Calculations on Zr2TiAu (P42/mmc, #131) with r²SCAN yield a total magnetic moment per atom of 0.0 Bohr magnetons per atom.
With r²SCAN+U, we obtain for Tl2PuBr2Cl4 (C2/m, #12) a total magnetic moment per atom of 0.4 Bohr magnetons per atom.
Calculations on NbFe4Ga (F-43m, #216) with r²SCAN yield a total magnetic moment per atom of 1.3 Bohr magnetons per atom.
With r²SCAN, we obtain for La3NpP2N8 (P-3m1, #164) a total magnetic moment per atom of 0.0 Bohr magnetons per atom.
Calculations on EuHf(AsO4)2 (C2, #5) with r²SCAN yield a total magnetic moment per atom of 0.0 Bohr magnetons per atom.
Calculations on RbK2MnH6 (Fm-3m) with r²SCAN yield a total magnetic moment per atom of 0.0 Bohr magnetons per atom.
With r²SCAN, we obtain for CeCd11 (Pm-3m, #221) a total magnetic moment per atom of 0.1 Bohr magnetons per atom.
Calculations on GdPd2Ge (Pnma, #62) with r²SCAN yield a total magnetic moment per atom of 1.8 Bohr magnetons per atom.
With r²SCAN, we obtain for Ce6Am4O19 (Cm, #8) a total magnetic moment per atom of 0.8 Bohr magnetons per atom.
Calculations on RbTlVCl4 (I4mm, #107) with r²SCAN+U+rVV10 yield a total magnetic moment per atom of 0.0 Bohr magnetons per atom.
Calculations on GdFeO4 (I41/amd, #141) with r²SCAN+U yield a total magnetic moment per atom of 1.7 Bohr magnetons per atom.
Calculations on PdRhTeO6 (P-31c, #163) with r²SCAN yield a total magnetic moment per atom of 0.0 Bohr magnetons per atom.
With r²SCAN, we obtain for ScCrFe (C2/m, #12) a total magnetic moment per atom of 0.5 Bohr magnetons per atom.
Calculations on Rb2NaCu2F7 (I4/mmm, #139) with r²SCAN+U yield a total magnetic moment per atom of 0.0 Bohr magnetons per atom.
Calculations on Sr6ZnOs2O12 (C2/m) with r²SCAN yield a total magnetic moment per atom of 0.0 Bohr magnetons per atom.
Calculations on CsEuMgS3 (Cmcm) with r²SCAN+rVV10 yield a total magnetic moment per atom of 1.0 Bohr magnetons per atom.
Calculations on NH4MnBr3 (P63, #173) with r²SCAN+U+rVV10 yield a total magnetic moment per atom of 0.0 Bohr magnetons per atom.
Calculations on MnRh3 (Pm-3m, #221) with r²SCAN yield a total magnetic moment per atom of 0.0 Bohr magnetons per atom.
Calculations on V2Cr13 (P-1, #2) with r²SCAN yield a total magnetic moment per atom of 0.0 Bohr magnetons per atom.
Calculations on YCr2Si2C (P4/mmm) with r²SCAN yield a total magnetic moment per atom of 0.0 Bohr magnetons per atom.
Calculations on Tl3CuCd2F9 (C2/m, #12) with r²SCAN+U yield a total magnetic moment per atom of 0.0 Bohr magnetons per atom.
With r²SCAN+rVV10, we obtain for Rb3Ac2PaS6 (C2/m) a total magnetic moment per atom of 0.0 Bohr magnetons per atom.
Calculations on SrFePuO5 (C2/c, #15) with r²SCAN+U yield a total magnetic moment per atom of 0.0 Bohr magnetons per atom.
Calculations on Sr4As2N (I4/mmm, #139) with r²SCAN+rVV10 yield a total magnetic moment per atom of 0.1 Bohr magnetons per atom.